1. orthorhombic Hf2IrGe in Amm2, no. 38: PBE magnetization M 0.00 μ_B/atom
2. tetragonal KCuZn2S3 in P4_2/mmc, no. 131: r2SCAN magnetization M 0.00 μ_B/atom
3. hexagonal Sr2Pd3Au3Ga4 in P6/mmm, no. 191: r2SCAN magnetization M 0.00 μ_B/atom
4. LaIr3B in Pm-3m: PBE magnetization M 0.00 μ_B/atom
5. tetragonal Os2WTe3 in P4/mmm, no. 123: r2SCAN magnetization M 0.23 μ_B/atom
6. tetragonal Pt2SiS4 in P4/nmm, no. 129: r²SCAN+rVV10 magnetization M 0.00 μ_B/atom
7. tetragonal ThSb2 in P4/nmm, no. 129: r²SCAN+rVV10 magnetization M 0.00 μ_B/atom
8. orthorhombic LaNiGa2 in Cmmm, no. 65: r²SCAN+rVV10 magnetization M 0.00 μ_B/atom
9. Pd2PtAg in R-3m: r2SCAN magnetization M 0.18 μ_B/atom
10. monoclinic Hg2MnI6 in C2/m, no. 12: r²SCAN+U+rVV10 (remark: the magnetic order is undecided) magnetization M 0.56 μ_B/atom
11. orthorhombic LaBi2 in Cmcm, no. 63: r²SCAN+rVV10 magnetization M 0.00 μ_B/atom
12. Y2AgAu in Fm-3m: r2SCAN magnetization M 0.00 μ_B/atom
13. cubic ReP2O7 in Pa-3, no. 205: r2SCAN magnetization M 0.00 μ_B/atom
14. monoclinic EuGd3C2Cl3 in P2_1/m, no. 11: PBE magnetization M 3.11 μ_B/atom
15. KCoVO4 in Cc: r²SCAN+U magnetization M 0.00 μ_B/atom
16. tetragonal NaBe4P3 in P4/mmm, no. 123: r²SCAN+rVV10 magnetization M 0.00 μ_B/atom
17. tetragonal Ta3Nb2S2 in I4/mmm, no. 139: r2SCAN magnetization M 0.00 μ_B/atom
18. orthorhombic CaNiBi in Pnma, no. 62: r2SCAN magnetization M 0.00 μ_B/atom
19. orthorhombic Cs3NaPb4 in Cmcm, no. 63: PBE magnetization M 0.00 μ_B/atom
20. Sc3SiC4 in Immm: r2SCAN magnetization M 0.00 μ_B/atom
21. CuIr3SiS7 in P63: r2SCAN magnetization M 0.00 μ_B/atom
22. tetragonal CsMn4P3 in P4/mmm, no. 123: r2SCAN magnetization M 0.00 μ_B/atom
23. trigonal Ta3TeI4Br3 in P3m1, no. 156: r²SCAN+rVV10 magnetization M 0.00 μ_B/atom
24. tetragonal V5B2Sb in I4/mcm, no. 140: r2SCAN magnetization M 0.00 μ_B/atom
25. hexagonal RbBiS2 in P6_3/mmc, no. 194: r2SCAN magnetization M 0.00 μ_B/atom
26. orthorhombic TaW2 in Cmcm, no. 63: PBE magnetization M 0.00 μ_B/atom
27. tetragonal PbF2 in P4/nmm, no. 129: PBE0 magnetization M 0.00 μ_B/atom
28. CuInCl4 in P-42c: r2SCAN magnetization M 0.00 μ_B/atom
29. monoclinic TlGeTe2 in C2/m, no. 12: r²SCAN+rVV10 magnetization M 0.00 μ_B/atom
30. Au7P10I in P-31m: PBE magnetization M 0.00 μ_B/atom
31. orthorhombic Mn2Ni2Zn in Imm2, no. 44: r2SCAN magnetization M 1.83 μ_B/atom
32. orthorhombic LaPt2Al3 in Cmcm, no. 63: r2SCAN magnetization M 0.00 μ_B/atom